Calculated properties

r2SCAN+U predicts that FeAm3O6 [Cmc21] has a mean Bader effective charge QB of Fe of 1.67 e, a mean Bader effective charge QB of Am of 2.08 e and a mean Bader effective charge QB of O of -1.32 e. r2SCAN predicts that Hg2Y [P6/mmm] has a mean Bader effective charge QB of Y of 1.66 e and a mean Bader effective charge QB of Hg of -0.83 e. r2SCAN predicts that GaPd4Sr2Sb3 [P-4m2] has a mean Bader effective charge QB of Sr of 1.43 e, a mean Bader effective charge QB of Pd of -0.71 e, a mean Bader effective charge QB of Ga of 0.23 e and a mean Bader effective charge QB of Sb of -0.08 e. r2SCAN predicts that Ti3TaMn [C2/m] has a mean Bader effective charge QB of Ti of 0.70 e, a mean Bader effective charge QB of Ta of -0.82 e and a mean Bader effective charge QB of Mn of -1.28 e. r2SCAN predicts that Sn4Zn4Sr3 [Immm] has a mean Bader effective charge QB of Sr of 1.40 e, a mean Bader effective charge QB of Zn of -0.20 e and a mean Bader effective charge QB of Sn of -0.85 e. r2SCAN+rVV10 predicts that C17H12Cl2FeO [P-1] has a mean Bader effective charge QB of Fe of 0.84 e, a mean Bader effective charge QB of H of 0.09 e, a mean Bader effective charge QB of C of -0.02 e, a mean Bader effective charge QB of O of -1.19 e and a mean Bader effective charge QB of Cl of -0.23 e. r2SCAN gives ZnY4Se2S [P2/m] a mean Bader effective charge QB of Y of 1.69 e, a mean Bader effective charge QB of Zn of -2.02 e, a mean Bader effective charge QB of Se of -1.55 e and a mean Bader effective charge QB of S of -1.66 e. r2SCAN predicts that FeMn3 [Pmmm] has a mean Bader effective charge QB of Mn of 0.10 e and a mean Bader effective charge QB of Fe of -0.29 e. r2SCAN gives GaZn3Pd4Ba2 [P-4m2] a mean Bader effective charge QB of Ba of 1.27 e, a mean Bader effective charge QB of Pd of -0.80 e, a mean Bader effective charge QB of Zn of 0.15 e and a mean Bader effective charge QB of Ga of 0.22 e. r2SCAN gives YScAl2 [P4/mmm] a mean Bader effective charge QB of Y of 1.31 e, a mean Bader effective charge QB of Sc of 1.30 e and a mean Bader effective charge QB of Al of -1.30 e. r2SCAN gives Mo2InTlO8 [Pnma] a mean Bader effective charge QB of Tl of 0.86 e, a mean Bader effective charge QB of In of 2.11 e, a mean Bader effective charge QB of Mo of 2.74 e and a mean Bader effective charge QB of O of -1.06 e. r2SCAN predicts that In2Ni9Mn [P4/mmm] has a mean Bader effective charge QB of Mn of 0.68 e, a mean Bader effective charge QB of Ni of -0.19 e and a mean Bader effective charge QB of In of 0.53 e. r2SCAN predicts that CoNi3P2 [Ibam] has a mean Bader effective charge QB of Co of 0.12 e, a mean Bader effective charge QB of Ni of 0.23 e and a mean Bader effective charge QB of P of -0.41 e. r2SCAN gives ZnTi3N [Pm-3m] a mean Bader effective charge QB of Ti of 1.22 e, a mean Bader effective charge QB of Zn of -1.56 e and a mean Bader effective charge QB of N of -2.10 e. r2SCAN gives Pd9Ga2Bi [P4/mmm] a mean Bader effective charge QB of Pd of -0.23 e, a mean Bader effective charge QB of Ga of 0.68 e and a mean Bader effective charge QB of Bi of 0.72 e. r2SCAN gives PtPdSc2 [Fm-3m] a mean Bader effective charge QB of Sc of 1.64 e, a mean Bader effective charge QB of Pd of -1.30 e and a mean Bader effective charge QB of Pt of -1.99 e.